Calculated properties

orthorhombic Cr₂AlB₂ (Cmmm)
functional: r²SCAN
density: 5.40 g/cc
energy above the lowest-energy combination of other phases: -12 meV atom⁻¹
energy of cohesion: 4.98 eV/atom
density of states at the Fermi level: 0.56 per eV per atom

orthorhombic NH₄GeCl₃ (Pna2₁)
functional: r2SCAN+rVV10
density: 2.21 g/cc
energy above the lowest-energy combination of other phases: -5 meV atom⁻¹
energy of cohesion: 3.26 eV/atom

monoclinic YTe₂ (C2/m)
functional: r²SCAN
density: 5.38 g/cc
energy above the lowest-energy combination of other phases: 53 meV atom⁻¹
energy of cohesion: 4.25 eV/atom

trigonal Hf₂HgSnB₃ (P3̄m1)
functional: r²SCAN
density: 11.06 g/cc
energy of cohesion: 5.68 eV/atom
density of states at the Fermi level: 0.382 per eV per atom

CeMnSi (P4/nmm)
functional: r²SCAN
density: 5.88 g/cc
energy above the lowest-energy combination of other phases: -60 meV atom⁻¹
energy of cohesion: 4.55 eV/atom
density of states at the Fermi level: 0.36 per eV per atom

rhombohedral AuAl₃₁As₃₁I (R3m)
functional: r2SCANh
density: 3.92 g/cc

monoclinic Na₄(BH₄)₃Br (P2/c)
functional: r2SCAN+rVV10
density: 1.73 g/cc
energy above the lowest-energy combination of other phases: 1 meV atom⁻¹
energy of cohesion: 3.18 eV/atom

triclinic GdSn₂TaV₈O₂₈ (P1̄)
functional: r²SCAN
density: 3.56 g/cc
energy above the lowest-energy combination of other phases: 10 meV atom⁻¹
energy of cohesion: 5.94 eV/atom

cubic Nb₆V₂O₇ (Fm3̄m)
functional: r²SCAN
density: 7.55 g/cc
energy above the lowest-energy combination of other phases: 389 meV atom⁻¹
energy of cohesion: 6.20 eV/atom
density of states at the Fermi level: 0.53 per eV per atom

V2O5 (P42/mbc)
functional: r²SCAN
density: 2.94 g/cc
energy above the lowest-energy combination of other phases: 21 meV atom⁻¹
energy of cohesion: 5.82 eV/atom
experimental value: V2O5 (Pmmn): cohesive energy 5.56 eV per atom; V2O5 (orthorhombic, Pmmn): density 3.36 g/cm³

trigonal ScHfN (P3m1)
functional: r²SCAN
density: 8.36 g/cc
energy of cohesion: 6.42 eV/atom
density of states at the Fermi level: 0.464 per eV per atom

CuZn9S9I (Pmc21)
functional: r2SCAN+rVV10
density: 4.40 g/cc
energy above the lowest-energy combination of other phases: 25 meV atom⁻¹
energy of cohesion: 3.28 eV/atom

Ni4Al3Si (P21)
functional: r²SCAN
density: 6.07 g/cc
energy above the lowest-energy combination of other phases: 1 meV atom⁻¹
density of states at the Fermi level: 0.26 per eV per atom

BaIr3O6 (Cmcm)
functional: r²SCAN
density: 8.81 g/cc
energy above the lowest-energy combination of other phases: 110 meV atom⁻¹
energy of cohesion: 5.28 eV/atom
density of states at the Fermi level: 0.34 per eV per atom

orthorhombic CsZr₂₂Si₁₆Te₄ (Cmmm)
functional: r²SCAN
density: 5.67 g/cc
energy above the lowest-energy combination of other phases: 67 meV atom⁻¹
energy of cohesion: 5.80 eV/atom
density of states at the Fermi level: 0.39 per eV per atom

monoclinic ZnAlSiN₃ (P2₁)
functional: r²SCAN
density: 4.36 g/cc
energy above the lowest-energy combination of other phases: 4 meV atom⁻¹
energy of cohesion: 5.20 eV/atom

hexagonal niobium disilicide
functional: r²SCAN
density: 5.67 g/cc
energy of cohesion: 5.79 eV/atom
density of states at the Fermi level: 0.338 per eV per atom
experimental value: density 5.72 g/cm³

Ta11TcGe24 (C2)
functional: r²SCAN
density: 10.93 g/cc
energy above the lowest-energy combination of other phases: 135 meV atom⁻¹
energy of cohesion: 5.28 eV/atom
density of states at the Fermi level: 0.36 per eV per atom

hexagonal diamond silicon (P6₃/mmc)
functional: r²SCAN
density: 2.31 g/cc
energy above the lowest-energy combination of other phases: 13 meV atom⁻¹
energy of cohesion: 4.65 eV/atom
experimental value: Si (Fd-3m): cohesive energy 4.63 eV per atom (0 K); Si (cubic, Fd-3m): density 2.33 g/cm³ (298 K)

rhombohedral Sc₂Zr₁₀Ga₄C₇Br (R3̄m)
functional: r²SCAN
density: 6.12 g/cc
energy of cohesion: 6.39 eV/atom
density of states at the Fermi level: 0.277 per eV per atom

monoclinic magnesium niobate (C2/m)
functional: GGA-PBEsol
density: 4.58 g/cc
energy above the lowest-energy combination of other phases: 67 meV atom⁻¹
experimental value: MgNb2O6 (magnocolumbite, Pbcn): density 4.99 g/cm³

Mg3W4O16 (P1)
functional: r2SCAN+U
density: 6.57 g/cc
energy above the lowest-energy combination of other phases: 142 meV atom⁻¹

trigonal Co₃Ni₄Ga₅ (P3̄m1)
functional: r²SCAN
density: 8.90 g/cc
energy above the lowest-energy combination of other phases: 49 meV atom⁻¹
energy of cohesion: 4.18 eV/atom
density of states at the Fermi level: 0.51 per eV per atom

half-Heusler ScPtSb (F4̄3m)
functional: r²SCAN
density: 9.38 g/cc
energy above the lowest-energy combination of other phases: -265 meV atom⁻¹
energy of cohesion: 5.39 eV/atom

tetragonal Zr₂O₂SeS (P4/nmm)
functional: r2SCAN+rVV10
density: 6.30 g/cc
energy above the lowest-energy combination of other phases: 17 meV atom⁻¹
energy of cohesion: 6.65 eV/atom

orthorhombic YAlI₆ (Fdd2)
functional: r2SCAN+rVV10
density: 4.66 g/cc
energy above the lowest-energy combination of other phases: 39 meV atom⁻¹
energy of cohesion: 3.24 eV/atom

tetragonal Th₂Ge₂AsTe (P4/nmm)
functional: r²SCAN
density: 8.72 g/cc
energy above the lowest-energy combination of other phases: 85 meV atom⁻¹
energy of cohesion: 5.15 eV/atom
density of states at the Fermi level: 0.32 per eV per atom

monoclinic K₃SnBS₅ (Cm)
functional: r2SCAN+rVV10
density: 2.39 g/cc
energy above the lowest-energy combination of other phases: 45 meV atom⁻¹
energy of cohesion: 3.81 eV/atom

orthorhombic Ba₅Ta₂O₉(O₂) (Cmcm)
functional: r²SCAN
density: 6.98 g/cc
energy of cohesion: 6.23 eV/atom

tetragonal CsSc₄N₂Te₃ (P4/mmm)
functional: r²SCAN
density: 4.87 g/cc
energy above the lowest-energy combination of other phases: 263 meV atom⁻¹
energy of cohesion: 4.78 eV/atom
density of states at the Fermi level: 0.31 per eV per atom

PbMgIn4Te4I4 (P3m1)
functional: r2SCAN+rVV10
density: 5.50 g/cc
energy above the lowest-energy combination of other phases: 10 meV atom⁻¹
energy of cohesion: 2.90 eV/atom

tetragonal thorium oxytelluride (P4/nmm)
functional: r2SCAN+rVV10
density: 9.58 g/cc
energy above the lowest-energy combination of other phases: -97 meV atom⁻¹
energy of cohesion: 6.84 eV/atom
experimental value: density 9.72 g/cm³ (PbFCl type, X-ray density, X-ray diffraction)